Calculated properties

Task: estimate the ωB97X-D3(BJ) result for the gas-phase ligand-exchange reaction WH2F4 + SiH4 → WH3F3 + SiH3F.
Answer: W–F bond distance (reacting bond, first reactant) 1.86 angstrom, Mayer bond order of the first reactant's reacting tungsten–fluorine bond 1.04, q(W) (Hirshfeld, reactant 1) 0.83 e, reacting Si-H bond distance in reactant 2 1.48 angstrom, Mayer bond index for the Si-H bond that reacts in the second reactant 0.96 and Hirshfeld charge of the silicon atom in the second reactant 0.29 e